DFT results

The (110) surface plane of Ti2TaBi [P4/mmm, no. 123] (7.4 Å film) was studied in DFT-HSE06, where its calculated VBM–CBM gap equals 0.00 eV.
CaPS3 [R-3, no. 148] was studied in rVV10, where its calculated VBM–CBM gap equals 2.60 eV.
CdI2-type SiS2 [P-3m1, no. 164] was studied in HISS, where its calculated VBM–CBM gap equals 2.67 eV.
Within HSEsol, NaAgC2 [P4/mmm, no. 123] is found to have a calculated VBM–CBM gap of 1.83 eV.
Sc3NiGa3Ge2 [P-62m, no. 189] was studied in PBEsol+DMFT, where its calculated VBM–CBM gap equals 0.00 eV.
Within r2SCAN+D3(BJ)-ATM, CaMg3Cu3 [P63/m] is found to have a calculated VBM–CBM gap of 0.00 eV.
The (100) surface plane of Ga5As3Sb2 [I-4m2, no. 119] (4.1 Å film) was studied in DFT-HSE06, where its calculated VBM–CBM gap equals 1.54 eV. In experiments on GaAs0.6Sb0.4 (alloy, F-43m), the band gap is 0.95 eV (298 K, E0 transition; flash-evaporated films and bulk samples, optical measurement).
The (100) surface plane of YRu2CP [Cmcm, no. 63] (7.5 Å film) was studied in r2SCAN+SOC, where its calculated VBM–CBM gap equals 0.00 eV.